- previously adsorbate-free (100) face of MgO loaded with 11.4 HF per square nanometer, removal of one surface atom as H2O(g), cell area 1.41 nm²: rev-vdW-DF2//r2SCAN+rVV10 (remark: not checked against measurements; a rebuilt layer, which a real surface needn't reach; an upper bound) removal energy (at the easiest site found, with any ligands taken from the surface) 3.68 eV
- Si₃₂P₄O₇₄ model of phosphosilicate glass with one phosphorus atom per eight silicon atoms, one CH4 molecule, in the ring of 9 Si, 1 P and 10 O forming one cell's limiting constriction, whose centre lies 2.23 Å from the nearest atom of the undistorted network, shortest contact 2.01 Å for H···O: transition-state theory on r2SCAN+rVV10 (remark: not checked against measurements; the glass is a bond-switching model; uncertain by an order of magnitude or more; a real film may be far more permeable) log10 of the permeability in mol/(m s Pa) (that cell's, dilute gas, 25 °C) -37.8, log10 of the permeability in mol/(m s Pa) (that cell's, dilute gas, 200 °C) -29.6, log10 of the permeability in mol/(m s Pa) (that cell's, dilute gas, 400 °C) -25.3, log10 of the permeability in mol/(m s Pa) (that cell's, dilute gas, 900 °C) -20.9
- gas-phase ligand exchange Mo((CH3)3CN)2(N(CH3)2)2 + Si2H6 → MoH((CH3)3CN)2(N(CH3)2) + CH3N(CH3)SiH2SiH3: ωB97X-D3(BJ) activation entropy at 298 K and 1 bar (from separated reactants, singlet path) -215.1 J/(mol K), zero-point contribution to the activation enthalpy (from separated reactants, singlet path) 12.4 kJ/mol
- Ru(0001) at a terrace loading of 1.0 Cl/nm², etch step *RuO3 + *Cl → RuO3Cl(g) (the Ru is an adatom, and takes Cl from the terrace), cell area 1.01 nm²: rev-vdW-DF2//r2SCAN+rVV10 (remark: not checked against measurements; a structure isn't fully relaxed; its electronic state is in doubt) reaction energy (to the adsorbed products, before desorption) 0.58 eV
- Cl at the Σ13 (510)[001] symmetric tilt grain boundary in fcc Cu, substituting for Cu, 1.02 solute atoms per nm²: DFT (r2SCAN) shortest Cl-Cu distance 2.27 Å, Bader charge of the Cl solute -0.61 e, expansion normal to the boundary, relative to the clean one 0.09 Å
- gas-phase reaction SbH2(NMe2) → SbH3 + MeN=CH2: transition-state theory on ωB97M-V//PBE0-D3(BJ) (remark: not checked against measurements) log10 of the high-pressure rate constant in s⁻¹ (200 °C) -18.9, log10 of the high-pressure rate constant in s⁻¹ (300 °C) -13.3, log10 of the high-pressure rate constant in s⁻¹ (400 °C) -9.3
- Mo₃Al [Pm3̄n], free-standing (111) slab, 0.75 nm thick,, thickness 11 atomic layers, two Al-terminated surfaces, T = 300 K, I ∥ [12̄1]: RPBE on rescaled r2SCAN geometries (remark: not checked against measurements) ballistic conductance per width 2.14 G₀/nm, ballistic conductance per cross-sectional area 0.219 ×10¹⁵ S/m², ratio to the bulk's ballistic conductance per area 0.428, ratio to the bulk's conductivity (at the same constant relaxation time) 0.114
- zinc blende Zn₀.₆₇Mg₀.₃₃O doped with Ge on 2.08% of cation sites, charge-compensated by cation vacancies on 2.08% of cation sites, fully relaxed, single Zn₃₀Mg₁₆GeO₄₈ SQS: HSE06 on r2SCAN+rVV10 geometries (remark: this method missed its lab check) calculated band gap (counting any defect levels) 2.7 eV
- ZnInGaO4 [R3m], Ca on In's site, ordered model, charge -1: hybrid DFT (HSE06) distance from Ca to O (the 3 nearest O) 2.31 Å, stretching force constant between Ca and O (the 3 nearest O) 2.8 eV/Å², distance from Ca to O (the 4th to 6th nearest O) 2.32 Å, stretching force constant between Ca and O (the 4th to 6th nearest O) 2.6 eV/Å²
- one Cu adatom on Si(111):H (one H on each surface Si): r2SCAN+rVV10 (remark: the adatom is metastable, as it's lower once it enters or rearranges the surface) distance to the nearest H atom (at its lowest site) 1.74 Å, height above the clean surface's outermost atom (at its lowest site) -0.33 Å, Bader charge (at its lowest site) 0.37 e, magnitude of its Hirshfeld spin moment (at its lowest site) 0.03 μB
- monoclinic HfO2 [P21/c], interstitial F next to interstitial H, charge -1, spin 1/2, about C1 symmetry, nucleus: Hf with 7 O at 2.04 to 2.25 Å, 5.67 Å from the atom with the most spin: PBEsol on HSE06 geometries (remark: hardly checked against measurements for such a metal; this charge is never the stable one; the orbital term is left out, and may be large; the isotropic part lacks core polarization) isotropic ¹⁷⁷Hf hyperfine coupling a 17.4 MHz, axial ¹⁷⁷Hf hyperfine coupling b (A∥ = a + 2b) -0.42 MHz
- p(2×2)-O/Ir(111) (0.25 ML, fcc hollow), surface Ir atom (bonded to 9 Ir, and to Si of the adsorbate; 1.2 Å below the adsorbate-free surface's top heavy atom) beside intact adsorbed SiF2, coverage 0.98 × 10¹⁴ cm⁻²: PBEsol ΔSCF on r2SCAN+rVV10 geometries (remark: its lab check passed, but had no case like this; a bond of the surface opens) core-level Ir 4f7/2 binding energy (from the Fermi level, calibrated to one measured line) 60.27 eV, core-level Ir 4f7/2 binding-energy shift (relative to the substrate's own line) -0.54 eV
- an adlayer of atomic O on Ni/Si-terminated NiSi(010) (axes b < a < c), 1.16 nm² cell: rev-vdW-DF2 (remark: the surface itself rearranges) work function (12.1 per nm²) 6.32 eV, mean Bader charge per adsorbate (12.1 per nm²) -1.48 e, work function (13.9 per nm²) 6.48 eV, mean Bader charge per adsorbate (13.9 per nm²) -1.46 e
- cyclo[C(C)CHCHCHCHCH] adsorbed on Mo(110): RPBE//rev-vdW-DF2 (remark: the same calculation in rev-vdW-DF2 missed its lab check) formation energy (against CH4(g) and H2(g)) 7.80 eV
- Al2O3 on Ga-terminated GaAs(001), O atom (bonded to 1 Al at 1.70 Å and 1 Ga at 1.79 Å with an angle of 121°; 0.4 Å into the GaAs from the interface) in a stack: hybrid DFT (HSE06) (remark: one small model of the interface) intrinsic-atomic-orbital (IAO) charge of O (ground state) -0.91 e
- the aqueous conversion of [Cu(C4H5O6)(H2O)5]⁺ (octahedral, doublet, ligand bound by 1 carboxyl O, protonated at alcohol O ×2 and carboxyl O) to [Cu(C4H5O6)(H2O)3]⁺ (octahedral, doublet, ligand bound by 1 alcohol OH and 2 carboxyl O, protonated at alcohol O, carboxyl O and coordinated alcohol O), balanced by liquid water; ligand, in any protonation state: L-tartrate: ωB97M-V/SMD//B3LYP-D4 with no outer waters (remark: not checked against measurements) standard Gibbs energy change at 25 °C -2.1 kJ/mol
- gas-phase dissociative electron attachment e⁻ + MoCpCl → MoCl + Cp⁻: B2GP-PLYP-D3(BJ)//ωB97X-D3(BJ) (remark: not checked against measurements) thermochemical threshold energy at 0 K 2.29 eV
- vacuum-separated ZrO₂ (101) slab containing 6 cation planes and constructed from the tetragonal structure (space group P42/nmc), 2 Y on Zr sites and 1 O vacancy per 45 Å² cell, dopants in the innermost layers, clean surfaces, indices of the 3.6 × 3.6 × 5.2 Å bulk cell: LDA on r2SCAN+rVV10 geometries (remark: not checked against measurements; the doped film is only metastable) solution energy (taking up bixbyite Y2O3 and giving off monoclinic ZrO2) -0.178 eV per Y, magnitude of the change on doping in the vacuum-level step 0.05 eV
- zinc-blende SiGe, vacancy-P pair (Va_Si–P_Ge), an ordered alloy, charge -1, spin 1, about C3v symmetry, nucleus: Ge with 4 Si at 2.40 to 2.42 Å, 4.12 Å from the atom with the most spin, mean of 6 alike: hybrid DFT (HSE06) (remark: the ground state is unsure; the isotropic part lacks core polarization) principal ⁷³Ge hyperfine value (smallest in size) -3.96 MHz, principal ⁷³Ge hyperfine value (middle in size) -4.08 MHz, principal ⁷³Ge hyperfine value (largest in size) -6.83 MHz
- gas-phase dissociation InH(NMe2)⁺ → In(NMe2)⁺ + H: ωB97M-V//ωB97X-D3(BJ) (remark: not checked against measurements) dissociation energy at 0 K 1.50 eV
- InAs (F-43m) with Mg on 6.25% of the In sites (1.1×10²¹ cm⁻³), periodic array of neutral dopants, at the undoped r2SCAN+rVV10 lattice, no spin-orbit coupling: HSE06 on r2SCAN geometries (remark: not checked against measurements) Fermi level below the valence band edge (undoped host with as many holes in rigid bands) 0.295 eV, density of states at the Fermi level (undoped host with as many holes in rigid bands) 6e+21 per eV per cm³
- Si impurity replacing Hf at the 180° DW on (010) in the polar o-phase (Pca2_1) of HfO₂, tetragonal order retained and polar layers in registry across the DW, defect charge 0, site (0, 0, 0) of the nonpolar reference cell, 1 defect/53 Å² of DW: HSE06 on r2SCAN+rVV10 geometries (remark: not checked against measurements; the wall slides freely from some places; the wall is held partway through a step, so it depends on the defects' spacing) binding energy to the wall (positive if they attract) 0.875 eV
- substitutional Sn impurity at a lattice site 3.7 Å beneath the (100) surface of Rh: r2SCAN+rVV10 on rescaled rev-vdW-DF2 geometries (remark: the same calculation in rev-vdW-DF2 missed its lab check on pure metals) substitution energy (Sn taken from solid α-Sn, Rh returned to solid Rh) -0.59 eV
- alpha-SnO [P4/nmm], As-for-O substitution: hybrid DFT (HSE06) (remark: this charge state isn't settled) distance from the As atom to its nearest neighbour, Sn (charge +1) 2.57 Å, displacement of the As atom from the lattice site (charge +1) 0.24 Å